Simulation summary

Q: What does Kwant, on bands from HSE06 with spin-orbit coupling give for KBeSb (No. 194) (remark: or more, for an indirect gap, without phonons)?
A: The zero-bias tunnelling resistance-area product R0A is 5 log₁₀ of Ω cm².